DFT results

r2SCAN predicts that the (010) surface of Mg2Si (Pnma) (4.2 Å film) has a surface energy of 0.8 J/m2.

PBEsol predicts that the (100) surface of Y2ZrCo2 (Immm) (3.8 Å film) has a surface energy of 1.4 J/m2.

r2SCAN gives BaRu2O6 (100) (Pbam) (thickness t = 9.0 Å) a surface energy of 0.9 J/m2.

PBEsol predicts that the (11-20) surface of InAlAs2 (P3m1) (4.1 Å film) has a surface energy of 0.5 J/m2.

r2SCAN+D3(BJ)-ATM gives Ti4C2SSe (11-20) (P-6m2) (thickness t = 8.0 Å) a surface energy of 2.4 J/m2.

PBEsol gives TiTaCu (100) (P4/nmm) (thickness t = 6.4 Å) a surface energy of 2.5 J/m2.

r2SCAN gives the (100) surface of Cd5STe4 (Imm2) (9.0 Å film) a surface energy of 0.3 J/m2.

r2SCAN+SOC predicts that the (100) surface of Ti3Pt3Ge2Si (Imm2) (4.2 Å film) (remark: doubtful: it includes the strain energy of another functional's geometry) has a surface energy of 2.0 J/m2.

TM gives CaBiO3 (010) (P2_1/c) (thickness t = 6.0 Å) (remark: doubtful: it includes the strain energy of another functional's geometry) a surface energy of 0.9 J/m2.

r2SCAN+rVV10 gives the (110) surface of Fr2Ni3S4 (Fmmm) (5.1 Å film) (remark: doubtful: it includes the strain energy of another functional's geometry) a surface energy of 0.8 J/m2.

r2SCAN predicts that Ta4VMo (101) (P4/mmm) (thickness t = 12.1 Å) has a surface energy of 3.0 J/m2.

r2SCAN+D4 gives the (11-20) surface of BaCaAs2 (P-6m2) (7.1 Å film) (remark: doubtful: the cells may differ in a second way, such as a distortion that only some of them made, so their differences needn't come from the stated change) a surface energy of 0.9 J/m2.